Computed values

RhPt (space group R-3m, #166) by DFT (r2SCAN) => volume per atom 14.5 Å3/atom
Cu2ZnIn2Se5 (space group Cm) by DFT (PBEsol) => volume per atom 23.7 Å3/atom
Rb2AuBr (space group P4/mmm, #123) by DFT (r2SCAN) => minimum optical phonon frequency ω_min at the Γ point (imaginary modes negative) 45.52 cm⁻¹
LiRh2NiC (space group P4/mmm, #123) by hybrid DFT (HSE06) => calculated band-gap energy 0.00 eV
VPSe (space group Immm, #71) by hybrid DFT (HSE06) (remark: doubtful) => ΔEf -0.68 eV per atom
NaScPb2O6 (space group R3, #146) by MACE-MPA-0 (machine-learned potential) => volume per atom 13.9 Å3/atom
Sn3SSeTe (space group Cm) by hybrid DFT (HSE06) => volume per atom 28.7 Å3/atom
rutile vanadium dioxide (space group P42/mnm, #136), at a pressure of 10 GPa by HSE12s => minimum optical phonon frequency ω_min at the Γ point (imaginary modes negative) -51.19 cm⁻¹